Simulation summary

Si dangling-bond defect of the Si_2O≡Si type near the interface of SiO<sub>2</sub> on Si(001), 1.2 Å into the Si from interface 1, total charge +1, reaction: Si-H + H on an anion → bare Si + H2
functional: r2SCAN
remark: one path at one site in one model; the same calculation in HSE06 missed its lab check
saddle-point energy measured from the separated neutral dangling bond, H<sub>2</sub> in vacuum and a hole at the valence band maximum of silicon: 0.49 eV
final-state energy relative to the isolated neutral dangling bond, gas-phase H<sub>2</sub> and a hole at the Si VBM: -0.07 eV